First-principles data

Formula	System	Theory	Remark	Result
hydroxylated monoclinic HfO2(-111) surface (2.3 terminal OH/nm², 2.3 bridging OH/nm²)	surface O atom (bonded to Hf, and to Hf of the adsorbate; accepting an H bond from O; level with the adsorbate-free surface's top heavy atom) beside the adsorbed product of the step O-Hf(NMe2)3* → O-HfH(NMe2)2* + MeN=CH2 (earlier: Hf(NMe2)4 binds at O-H and loses NMe2 as HNMe2), surface coverage 0.76 nm⁻²	r2SCAN+rVV10	the product may have lower forms	r(O-Hf) 2.07 Å; O–Hf(ads) bond length 1.90 Å; d(H···A) of the H-bond accepted from O 2.01 Å
(101) surface of α-cristobalite SiO2 with a single-silanol density of 4.9 nm⁻²	O atom (in C6H20HfN3O3Zr; bonded to Hf and Zr) of the adsorbed product of the step Hf-O-H* + Zr(NMe2)4 → Hf-O-Zr(NMe2)3* + HNMe2 (earlier: HfCl4 binds at O-H and loses Cl as HCl, then H2O replaces the grafted group's Cl with OH, releasing HCl (three times)), surface coverage 0.61 nm⁻²	r2SCAN+rVV10	the product may have lower forms	r(O-Hf) 1.92 Å; r(O-Zr) 2.02 Å; z − z(top heavy atom of the adsorbate-free surface) 1.9 Å